[MACE-MPA-0 (machine-learned potential)] ZrHfGe2 in Pmmn (remark: doubtful): ΔH_f = -0.53 eV atom⁻¹
[DFT-PBEsol] HgZnTe2 in P4/mmm: ΔH_f = -0.09 eV atom⁻¹
[PET-OMat-S (machine-learned potential)] La4Se3 in R-3m: ΔH_f = -1.64 eV atom⁻¹
[PBE+D3(BJ)] 51R-carborundum (remark: doubtful: it includes the strain energy of another functional's geometry): ΔH_f = -0.29 eV atom⁻¹ [measured: SiC (phase not stated): formation enthalpy -65.3 kJ/mol, or -0.338 eV/atom (298 K, marked uncertain)]
[DFT-PBEsol] ReSnTe4 in P-6m2 (remark: doubtful: it includes the strain energy of another functional's geometry): ΔH_f = 0.16 eV atom⁻¹
[optB88-vdW] NbTaHfC3 in P-3m1, P-3m1 ordered phase, 33% dissimilar pairs (remark: doubtful: it includes the strain energy of another functional's geometry): ΔH_f = -0.81 eV atom⁻¹
[WC] NbVO5 in Cm: ΔH_f = -2.56 eV atom⁻¹
[SCAN] SnSTe in R3m (remark: doubtful: it includes the strain energy of another functional's geometry): ΔH_f = 0.02 eV atom⁻¹
[vdW-DF] SnPdSe4 in P2/m (remark: doubtful: it relaxed to a cell whose proportions differ from the given one's by over 8%): ΔH_f = -0.28 eV atom⁻¹
[PET-OMat-S (machine-learned potential)] cubic Ca2Sn in Fm-3m: ΔH_f = -0.62 eV atom⁻¹
[MACE-MPA-0 (machine-learned potential)] SrCaO2 in P4/mmm: ΔH_f = -2.93 eV atom⁻¹
[DFT-PBE] ZrHfSi2O8 in C2/m (remark: doubtful: it includes the strain energy of another functional's geometry): ΔH_f = -2.94 eV atom⁻¹
[DFT-PBE] ε-iron monosilicide: ΔH_f = -0.49 eV atom⁻¹ [measured: formation enthalpy -76.9 kJ/mol, or -0.399 eV/atom (298 K)]
[AM05] Cu3CdO4 in P3m1: ΔH_f = -0.53 eV atom⁻¹
[DFT-PBE] Al5PAs2Sb2 in R3m: ΔH_f = -0.35 eV atom⁻¹
[BLYP] PtSi3P2 in P1 (remark: doubtful: it includes the strain energy of another functional's geometry): ΔH_f = -0.32 eV atom⁻¹